1. zinc-blende GaP (F-43m), Ge on P's site, net spin 1 μB at charge 0 and 0 μB at charge -1: r2SCAN (remark: depends on the cell's size) mass-weighted displacement ΔQ between the charge states (0/-1) 0.99 amu^½ Å, largest displacement of an atom between the charge states (0/-1) 0.05 Å